Simulation summary

1. O$_{6}$PbSeSr [P312]: r²SCAN average electron effective mass 0.42 m_0
2. Hf2ZrTe3S2Se [Cm]: r2SCAN+D3(BJ)-ATM volume per atom 28.2 Å^3/atom
3. ILa$_{3}$O$_{4}$ [P4/mmm]: r2SCAN+D3(BJ)-ATM (remark: doubtful) directionally averaged hole effective mass (harmonic mean) 2.115 m_0
4. mercury lead tin telluride HgPbSn$_{2}$Te$_{4}$ [P2/m]: GGA-PBEsol volume per atom 30.6 Å^3/atom
5. intermetallic BaMgPd$_{2}$Zn [I$\bar{4}$m2]: AM05 average DOS within approximately ±0.2 eV of the Fermi level 0.369 states/eV per atom
6. Sr3PBr3 [Pm-3m]: HSE volume per atom 34.1 Å^3/atom
7. intermetallic Hf$_{2}$Cu$_{3}$Ga [R$\bar{3}$m]: PET-OMat-S (machine-learned potential) stiffness matrix element C44 48.69 GPa, Poisson's ratio (Voigt–Reuss–Hill average) 0.305, longitudinal acoustic velocity (polycrystalline average) 4.296 km s⁻¹, polycrystalline shear wave velocity 2.274 km s⁻¹, Debye temperature Θ$_{D}$ from the average sound velocity 304.7 K
8. Ir3Au [R-3m]: r²SCAN average DOS within approximately ±0.2 eV of the Fermi level 0.872 states/eV per atom, average Fermi velocity 5.495 10⁵ m/s
9. Br$_{4}$CsGeRb [I4mm], +1% biaxial strain in the (110) plane: GGA-PBEsol strain-induced change in total energy 0.651 meV atom⁻¹, avg. in-plane stress (+ = tension) 0.280 GPa
10. zinc nitride Zn$_{4}$N [Pm$\bar{3}$m]: vdW-DF2 volume per atom 16.7 Å^3/atom
11. intermetallic CaIn$_{3}$ [Pm$\bar{3}$m]: HSEsol theoretical band gap E$_{g}$ 0.00 eV
12. tungsten zinc selenide W$_{2}$ZnSe$_{4}$ [Fd$\bar{3}$m]: GGA-PBEsol average DOS within approximately ±0.4 eV of the Fermi level 0.911 states/eV per atom, polycrystalline shear modulus in the Voigt-Reuss-Hill approximation 16.30 GPa, Young's modulus (Voigt–Reuss–Hill average) 46.46 GPa, stiffness matrix element C11 124.1 GPa, stiffness matrix element C12 93.63 GPa, stiffness matrix element C44 17.04 GPa
13. I$_{2}$O$_{6}$RbTl [Pm]: GGA-PBEsol (remark: without LO-TO splitting) highest-frequency Γ mode without LO–TO splitting 760 cm^-1
14. sodium potassium thallium bromide NaK$_{2}$TlBr$_{4}$ [Cmmm]: DSH theoretical band gap E$_{g}$ 5.92 eV
15. As$_{3}$In$_{4}$Sb [R3m], -1.5% biaxial strain in the (0001) plane, other dimensions held: r²SCAN nearest-neighbor distance averaged over all atoms 2.645 Å, shortest bond length from As to its first coordination sphere 2.619 Å, d$_{max}$ from As to its first coordination shell 2.645 Å
16. LiScAlBiO6 [R3], +3% uniaxial strain along [1-100], other dimensions held: r2SCAN+SOC theoretical direct band gap 1.734 eV
17. rubidium sodium gallium iodide Rb$_{2}$NaGaI$_{4}$ [P2/m]: r²SCAN wavenumber of the lowest-lying optical phonon at the Brillouin zone centre (negative if imaginary) 25.85 cm^-1, average high-frequency dielectric constant 3.451, directionally averaged long-wavelength refractive index 1.858
18. cesium zinc bismuth fluoride CsZnBiF$_{6}$ [P312]: PET-MAD-S 1.6 (machine-learned potential) wavenumber of the lowest-lying optical phonon at the Brillouin zone centre (negative if imaginary) -52.49 cm^-1
19. AsB$_{3}$N$_{2}$ [I$\bar{4}$m2], at 7.5 GPa: r²SCAN (remark: without LO-TO splitting) highest-frequency Γ mode without LO–TO splitting 1034 cm^-1
20. scandium indium gallium sulfide Sc$_{2}$InGaS$_{6}$ [Pm]: HSE06+D3 mean In–neighbor distance (4 nearest neighbors) 2.447 Å, mean Ga–neighbor distance (4 nearest neighbors) 2.299 Å
21. AsHg$_{2}$I$_{2}$ [P$\bar{1}$], at 4 GPa: M05 theoretical direct band gap 2.888 eV
22. In3GaP3As [Cm], +2.4% biaxial strain in the (001) plane, other dimensions held: HSE theoretical direct band gap 0.817 eV, strain-induced change in total energy 13.85 meV atom⁻¹, avg. in-plane stress (+ = tension) 3.520 GPa
23. intermetallic MoSn$_{2}$ [I4/mcm]: GGA-PBEsol Poisson's ratio (Voigt–Reuss–Hill average) 0.237, longitudinal acoustic velocity (polycrystalline average) 5.163 km s⁻¹, polycrystalline shear wave velocity 3.032 km s⁻¹, Debye temperature Θ$_{D}$ from the average sound velocity 366.6 K
24. calcium silver zinc silicide CaAgZnSi$_{2}$ [I$\bar{4}$m2], -1.5% biaxial strain in the (001) plane: GGA-PBEsol (remark: without LO-TO splitting) highest-frequency Γ mode without LO–TO splitting 457 cm^-1